Computed values

Compound, Symmetry, Method, Remark, Formation energy per atom [eV atom⁻¹]
Ir2CuO6, #136, DFT-PBEsol, -, -0.79
ordered WVS2.5Te1.5, #6, rev-vdW-DF2, -, -0.66
Mn2Fe5Co, #107, hybrid DFT (HSE06), doubtful: it includes the strain energy of another functional's geometry, 0.33
ordered Mg0.5Cd0.5S, #8, DFT-PBEsol, -, -1.03
Ca4Rh2Zn3, C2/m, DFT-PBEsol, -, -0.35
Sc4ZrRh5, #123, DFT-PBEsol, -, -0.95
Sr2AuN, P21/m, DFT (r2SCAN), -, -0.75
ordered Hf0.5Zr2.5GaO, #38, SevenNet-l3i5 (machine-learned potential), -, -1.30
CaNi2P4, Fddd, DFT (r2SCAN), -, -0.70
ordered Ca2Si0.5Ge0.5O4, #65, hybrid DFT (HSE06), -, -2.80
ordered SrPbSi0.25Ge0.75, #6, DFT-PBEsol, -, -0.36
KHfBr3, #194, DFT (r2SCAN), -, -1.50
Hf3C2N, #164, DFT-PBEsol, -, -1.35
AuAg4Al, #65, r2SCAN+SOC, -, -0.09
MgIrP, #62, DFT-PBEsol, -, -0.65
LuAlF6, #225, r2SCAN+D4, doubtful: it includes the strain energy of another functional's geometry, -4.14
ordered Hf0.625Ti0.375C, #12, DFT-PBEsol, -, -0.40
TiNb2Sn, F-43m, MACE-MPA-0 (machine-learned potential), -, -0.15
BaMo3Se3, #176, vdW-DF-cx, doubtful: it includes the strain energy of another functional's geometry, -0.89
BaSr2PbO5, #111, WC, doubtful: it includes the strain energy of another functional's geometry, -2.17
Mg2MnGaN4, #31, PET-OMat-S (machine-learned potential), -, -0.53
ordered In0.5Ga0.5LuO3, #12, DFT-PBEsol, -, -2.66
PbTe3, #129, PET-OMAD-S (machine-learned potential), -, -0.14
TiNb3Si2, #42, DFT (LDA), doubtful: it includes the strain energy of another functional's geometry, -0.64